formula & system & theory & remark & minimum segregation energy over all sites, relative to the most stable bulk Mo site (negative if bound) [eV] \\
\hline
B at the Σ3 (111) symmetric tilt boundary about [1-10] in bcc Mo & 1.45 solute atoms per nm² & DFT (r2SCAN) & this method missed its lab check & -2.84 \\